DFT results

Crystal, Space group, Functional, Volume [Å^3/atom]
HfSn3Se8, P-3m1, rVV10, 27